Simulation summary

Q: What does r2SCAN+rVV10 give for Mo3CsSe3 (space group P63/m, hexagonal)?
A: The VLT (10 nm film) is 41 %, the spectral extent of optical hyperbolicity is 0.43 eV and the mean imaginary dielectric constant ε₂ due to interband transitions at wavelengths of 800 to 2500 nm is 0.39.

Q: What does r2SCAN+U give for CsFeBP2O9H (space group P21/c, monoclinic)?
A: The number of 5p electrons per cesium atom in filled states is 6.0, the Cs 5p-band center vs. VBM (occupied states) is -5.63 eV, the number of 3d electrons per iron atom in filled states is 5.6, the Fe 3d-band center vs. VBM (occupied states) is -5.55 eV, the number of 1s electrons per hydrogen atom in filled states is 0.3 and the H 1s-band center vs. VBM (occupied states) is -6.88 eV.